DFT results

crystal; system; theory; remark; log10 of the equilibrium fractional coverage by the intact molecule, ignoring reactions (250 °C)
amorphous SiO2 with 4.1 OH/nm²; "tetrakis(dimethylamido)hafnium adsorbed on a full inhibitor layer of pivalic acid (bound by tBuCOOH + OH* → C5H9O2* + H2O; 2.8 per nm²), less one molecule per cell,, 1.45 nm² cell, gas at 10 Pa"; transition-state theory on HSE06-D3(BJ)//r2SCAN+rVV10; "not checked against measurements; one patch of a glass that a learned potential made; the slab has a lower form; with estimated vibrations"; -6.4